Within LAK on r²SCAN geometries, orthorhombic Pmc2₁ MgZnO₂ with Si at 2.6×10²¹ cm⁻³ on 12.5% of Mg sites (ordered alloy phase, periodic dopants in the neutral charge state, undoped r2SCAN lattice vectors, spin-orbit effects omitted) (remark: the same calculation in HSE06 missed its lab check; the Fermi level is uncertain) is found to have a Fermi level position above the VBM of 4.768 eV and a doping-induced increase in optical bandgap of 1.947 eV.
F-43m BAs with [Te_As] = 1.1×10²¹ cm⁻³ (3.12% of As sites) (periodic neutral impurities, r2SCAN lattice of the undoped host, spin-orbit coupling neglected) was studied in LAK on r²SCAN geometries (remark: the same calculation in HSE06 missed its lab check), where its Fermi level position above the VBM equals 1.949 eV, its electron optical effective mass equals 0.383 mₑ and its bare plasma energy equals 2.03 eV.
Within TASK on r²SCAN geometries, GaP (F-43m) with S on 6.25% of the P sites (1.5×10²¹ cm⁻³) (periodic array of neutral dopants, at the undoped r2SCAN lattice, no spin-orbit coupling) (remark: the same calculation in HSE06 missed its lab check; the sampled k-points may miss some valleys) is found to have a Fermi level position above the VBM of 2.693 eV, an electron optical effective mass of 0.406 mₑ and a bare plasma energy of 2.29 eV.